Computed values

Calculations on tetragonal Mg5Sc2O8 in #139 (temperature: 300) with r2SCAN meta-GGA yield a lattice contribution to the thermal conductivity at 300 K, maximized over direction (Boltzmann equation, r2SCAN functional) of 10.84 W m-1 K-1, a Tr(κ_L)/3 of the isotopically pure material at 300 K (BTE, r2SCAN functional) of 10.71 W m-1 K-1, a relative weight of four-phonon processes in the scattering of heat-conducting phonons at 300 K (r2SCAN Boltzmann transport) of 7.0 %, a κ-weighted median phonon MFP (r2SCAN, BTE, 300 K) of 43.4 nm, an a-axis lattice thermal conductivity at 300 K (r2SCAN, phonon BTE) of 10.84 W m-1 K-1 and a lattice thermal conductivity along the b axis at 300 K (BTE, r2SCAN) of 10.84 W m-1 K-1.
With r2SCAN meta-GGA, we obtain for MnGeO4 in Cmmm (temperature: 300) (remark: without scattering by spins) a lattice contribution to the thermal conductivity at 300 K, maximized over direction (Boltzmann equation, r2SCAN functional) of 65.44 W m-1 K-1, a Tr(κ_L)/3 of the isotopically pure material at 300 K (BTE, r2SCAN functional) of 46.86 W m-1 K-1, an a-axis lattice thermal conductivity at 300 K (r2SCAN, phonon BTE) of 39.41 W m-1 K-1, a lattice thermal conductivity along the b axis at 300 K (BTE, r2SCAN) of 31.10 W m-1 K-1 and a κ_L along c at 300 K (r2SCAN-BTE) of 65.44 W m-1 K-1.
With r²SCAN+rVV10, we obtain for hexagonal Pr2O2S in #194 a lattice contribution to the thermal conductivity at 300 K, maximized over direction (Boltzmann equation, r2SCAN functional) of 16.66 W m-1 K-1.
Calculations on tetragonal Ga2Te5 in #87 (temperature: 300) with r²SCAN+rVV10 yield a lattice contribution to the thermal conductivity at 300 K, maximized over direction (Boltzmann equation, r2SCAN functional) of 4.28 W m-1 K-1, a Tr(κ_L)/3 of the isotopically pure material at 300 K (BTE, r2SCAN functional) of 3.16 W m-1 K-1, a relative weight of four-phonon processes in the scattering of heat-conducting phonons at 300 K (r2SCAN Boltzmann transport) of 7.4 %, a κ-weighted median phonon MFP (r2SCAN, BTE, 300 K) of 54.8 nm, an a-axis lattice thermal conductivity at 300 K (r2SCAN, phonon BTE) of 2.52 W m-1 K-1 and a lattice thermal conductivity along the b axis at 300 K (BTE, r2SCAN) of 2.52 W m-1 K-1.
Calculations on trigonal MgSi9C9 in #156 (temperature: 300) with r2SCAN meta-GGA yield a lattice contribution to the thermal conductivity at 300 K, maximized over direction (Boltzmann equation, r2SCAN functional) of 130.78 W m-1 K-1, a Tr(κ_L)/3 of the isotopically pure material at 300 K (BTE, r2SCAN functional) of 119.99 W m-1 K-1, a relative weight of four-phonon processes in the scattering of heat-conducting phonons at 300 K (r2SCAN Boltzmann transport) of 4.2 %, a κ-weighted median phonon MFP (r2SCAN, BTE, 300 K) of 87.5 nm, an a-axis lattice thermal conductivity at 300 K (r2SCAN, phonon BTE) of 130.78 W m-1 K-1 and a lattice thermal conductivity along the b axis at 300 K (BTE, r2SCAN) of 130.78 W m-1 K-1.
Calculations on NaAlSn5 in P21 with r²SCAN+rVV10 yield a lattice contribution to the thermal conductivity at 300 K, maximized over direction (Boltzmann equation, r2SCAN functional) of 1.44 W m-1 K-1.
With r2SCAN meta-GGA, we obtain for Sr2HgSn in Fm-3m (temperature: 300) a lattice contribution to the thermal conductivity at 300 K, maximized over direction (Boltzmann equation, r2SCAN functional) of 0.85 W m-1 K-1, a Tr(κ_L)/3 of the isotopically pure material at 300 K (BTE, r2SCAN functional) of 0.85 W m-1 K-1, a relative weight of four-phonon processes in the scattering of heat-conducting phonons at 300 K (r2SCAN Boltzmann transport) of 15.0 %, a κ-weighted median phonon MFP (r2SCAN, BTE, 300 K) of 6.2 nm, an a-axis lattice thermal conductivity at 300 K (r2SCAN, phonon BTE) of 0.85 W m-1 K-1 and a lattice thermal conductivity along the b axis at 300 K (BTE, r2SCAN) of 0.85 W m-1 K-1.
Calculations on PbTeO3 in P41 (temperature: 300) with r2SCAN meta-GGA yield a lattice contribution to the thermal conductivity at 300 K, maximized over direction (Boltzmann equation, r2SCAN functional) of 0.76 W m-1 K-1, a Tr(κ_L)/3 of the isotopically pure material at 300 K (BTE, r2SCAN functional) of 0.74 W m-1 K-1, a relative weight of four-phonon processes in the scattering of heat-conducting phonons at 300 K (r2SCAN Boltzmann transport) of 20.1 %, a κ-weighted median phonon MFP (r2SCAN, BTE, 300 K) of 7.2 nm, an a-axis lattice thermal conductivity at 300 K (r2SCAN, phonon BTE) of 0.76 W m-1 K-1 and a lattice thermal conductivity along the b axis at 300 K (BTE, r2SCAN) of 0.76 W m-1 K-1.
Calculations on cubic Na2O in #225 (temperature: 300) with r2SCAN meta-GGA yield a lattice contribution to the thermal conductivity at 300 K, maximized over direction (Boltzmann equation, r2SCAN functional) of 9.94 W m-1 K-1, a Tr(κ_L)/3 of the isotopically pure material at 300 K (BTE, r2SCAN functional) of 9.95 W m-1 K-1, a relative weight of four-phonon processes in the scattering of heat-conducting phonons at 300 K (r2SCAN Boltzmann transport) of 12.0 %, a κ-weighted median phonon MFP (r2SCAN, BTE, 300 K) of 18.2 nm, an a-axis lattice thermal conductivity at 300 K (r2SCAN, phonon BTE) of 9.94 W m-1 K-1 and a lattice thermal conductivity along the b axis at 300 K (BTE, r2SCAN) of 9.94 W m-1 K-1.
Calculations on hexagonal GaAl3N4 in #186 (temperature: 300) with r2SCAN meta-GGA yield a lattice contribution to the thermal conductivity at 300 K, maximized over direction (Boltzmann equation, r2SCAN functional) of 132.45 W m-1 K-1, a Tr(κ_L)/3 of the isotopically pure material at 300 K (BTE, r2SCAN functional) of 134.26 W m-1 K-1, a relative weight of four-phonon processes in the scattering of heat-conducting phonons at 300 K (r2SCAN Boltzmann transport) of 1.7 %, a κ-weighted median phonon MFP (r2SCAN, BTE, 300 K) of 527.7 nm, an a-axis lattice thermal conductivity at 300 K (r2SCAN, phonon BTE) of 127.22 W m-1 K-1 and a lattice thermal conductivity along the b axis at 300 K (BTE, r2SCAN) of 127.22 W m-1 K-1.
Calculations on orthorhombic Ba8AgP5 in #17 (temperature: 300) with r²SCAN+rVV10 yield a lattice contribution to the thermal conductivity at 300 K, maximized over direction (Boltzmann equation, r2SCAN functional) of 0.98 W m-1 K-1, a Tr(κ_L)/3 of the isotopically pure material at 300 K (BTE, r2SCAN functional) of 0.97 W m-1 K-1, a relative weight of four-phonon processes in the scattering of heat-conducting phonons at 300 K (r2SCAN Boltzmann transport) of 8.0 %, a κ-weighted median phonon MFP (r2SCAN, BTE, 300 K) of 24.5 nm, an a-axis lattice thermal conductivity at 300 K (r2SCAN, phonon BTE) of 0.92 W m-1 K-1 and a lattice thermal conductivity along the b axis at 300 K (BTE, r2SCAN) of 0.98 W m-1 K-1.
Calculations on tetragonal HfGeO4 in #141 (temperature: 300) with r2SCAN meta-GGA yield a lattice contribution to the thermal conductivity at 300 K, maximized over direction (Boltzmann equation, r2SCAN functional) of 14.29 W m-1 K-1, a Tr(κ_L)/3 of the isotopically pure material at 300 K (BTE, r2SCAN functional) of 13.04 W m-1 K-1, a relative weight of four-phonon processes in the scattering of heat-conducting phonons at 300 K (r2SCAN Boltzmann transport) of 4.1 %, a κ-weighted median phonon MFP (r2SCAN, BTE, 300 K) of 49.6 nm, an a-axis lattice thermal conductivity at 300 K (r2SCAN, phonon BTE) of 12.27 W m-1 K-1 and a lattice thermal conductivity along the b axis at 300 K (BTE, r2SCAN) of 12.27 W m-1 K-1.
With r2SCAN meta-GGA, we obtain for tetragonal Y2VO4(PO4) in #119 (temperature: 300) a lattice contribution to the thermal conductivity at 300 K, maximized over direction (Boltzmann equation, r2SCAN functional) of 11.36 W m-1 K-1, a Tr(κ_L)/3 of the isotopically pure material at 300 K (BTE, r2SCAN functional) of 9.07 W m-1 K-1, a relative weight of four-phonon processes in the scattering of heat-conducting phonons at 300 K (r2SCAN Boltzmann transport) of 6.6 %, a κ-weighted median phonon MFP (r2SCAN, BTE, 300 K) of 30.7 nm, an a-axis lattice thermal conductivity at 300 K (r2SCAN, phonon BTE) of 7.91 W m-1 K-1 and a lattice thermal conductivity along the b axis at 300 K (BTE, r2SCAN) of 7.91 W m-1 K-1.
Calculations on rhombohedral Ge2SiAs in #166 (temperature: 300) with r²SCAN+D4 yield a lattice contribution to the thermal conductivity at 300 K, maximized over direction (Boltzmann equation, r2SCAN functional) of 49.04 W m-1 K-1, a Tr(κ_L)/3 of the isotopically pure material at 300 K (BTE, r2SCAN functional) of 39.72 W m-1 K-1, a relative weight of four-phonon processes in the scattering of heat-conducting phonons at 300 K (r2SCAN Boltzmann transport) of 9.5 %, a κ-weighted median phonon MFP (r2SCAN, BTE, 300 K) of 163.0 nm, an a-axis lattice thermal conductivity at 300 K (r2SCAN, phonon BTE) of 49.04 W m-1 K-1 and a lattice thermal conductivity along the b axis at 300 K (BTE, r2SCAN) of 49.04 W m-1 K-1.
Calculations on orthorhombic TiGe7O16 in #65 with r2SCAN meta-GGA yield a lattice contribution to the thermal conductivity at 300 K, maximized over direction (Boltzmann equation, r2SCAN functional) of 43.92 W m-1 K-1.
With r²SCAN+rVV10, we obtain for triclinic Mg4HgCd2ZnSb16 in #1 a lattice contribution to the thermal conductivity at 300 K, maximized over direction (Boltzmann equation, r2SCAN functional) of 2.73 W m-1 K-1.